First-principles data

formula; space group; case; experiment; functional; remark; result
Ba₂NbO₄; I4/mmm; -; -; DFT (r2SCAN); -; E_form -3.02 eV per atom
Ruddlesden-Popper Sr₃Hf₂O₇ (1 0 0) surface; Cmc2₁; -; -; the study of adsorption in HSE06+D4 (starting from r²SCAN's structures); -; energy change on fluorine adsorption using the HSE06 hybrid functional with Grimme's D4 dispersion 0.709 eV
Fe₄Ni (1 1 5) surface; Fmmm; -; -; DFT (r2SCAN); -; γ_surf 2.42 J/m²
Sr3Al2O6; R-3m; (01-12) surface; -; DFT (r2SCAN); the crystal distorts in a learned potential; "ionization energy (IE) calculated with a semilocal XC functional 3.72 eV; χ (semilocal DFT) -0.27 eV"
zinc-blende aluminum arsenide; -; -; density 3.76 g/cm³ (zincblende), cohesive energy 3.78 eV per atom (bulk 3D crystal); r²SCAN+rVV10; -; "theoretical density 3.72 g/cc; decomposition energy (negative if stable) -608 meV/atom; cohesive energy (E_coh) 4.01 eV per atom"
W3Mo; Fm-3m; (211) surface; -; DFT (r2SCAN); -; E_vac − EF 4.23 eV
Sc₂Rh₃Au₃; Pmmm; -; -; DFT (r2SCAN); -; cell volume per atom 16.1 Å3/atom
La₈GaAl₇O₂₄; Pm3̄m; -; -; hybrid DFT (HSE06); -; "calculated band gap in the presence of spin-orbit coupling 4.85 eV; theoretical density 6.70 g/cc; decomposition energy (negative if stable) 13 meV/atom"